1. c-BN, B_N center, charge +1, spin 1/2, about Cs symmetry, nucleus: B with 3 N at 1.52 to 1.54 Å and 1 B at 1.73 Å, 1.73 Å from the atom with the most spin: HSE06 (remark: the ground state is unsure; in a test radical the isotropic part was over 25% off the all-electron value) principal ¹¹B hyperfine coupling constant of smallest magnitude 33.0 MHz, principal ¹¹B hyperfine coupling constant with the second-largest absolute value 33.3 MHz, ¹¹B principal hyperfine component A_zz (largest in magnitude) 103 MHz, core polarisation term of the ¹¹B isotropic HFCC -26.2 MHz